Computed values

normal Si-Si bond with added hydrogen near the Si(001)/SiO₂ interface in model 3, 1.6 Å into the Si from interface 1 by r²SCAN (remark: one site in one model; the defect moves or rebonds away from this site; not checked against measurements) → energy gained on binding H from an interstitial site 8.3 Å deep in the Si (positive if bound), with E_F at the Si valence-band maximum 0.68 eV